Simulation summary

compound	space group	functional	result
In2AlPAs2	I-4m2, No. 119	PBEsol	transverse acoustic velocity vT in polycrystalline form 2.606 km s⁻¹; ΘD (elastic) 294.3 K
YScAlIn3Te6	C2, No. 5	PET-OMAD-S (machine-learned potential)	volume 30 Å³ per atom